[PBE+D3] Ge2N2O (Cmc21), (010) surface, 5.8 Å film: IP = 6.26 eV